The reaction AlCl3(g) + NH2* → NH(AlCl2)* + HCl(g) (exchange with a surface group; the two bonds swap partners) at a surface In atom on H-precovered InN(0001), reaction site excepted (H on three top atoms in four, a neighbouring In bears H, 1.30 nm² cell) was studied in r2SCAN+rVV10 (remark: other bonds change too; the surface rearranged as it relaxed), where its length of the new Al-N bond in the product equals 1.76 Å.